Simulation summary

- LaBi2 (Cmce): r²SCAN (remark: doubtful: it includes the strain energy of another functional's geometry) ΔH$_{f}$ -0.8 eV atom⁻¹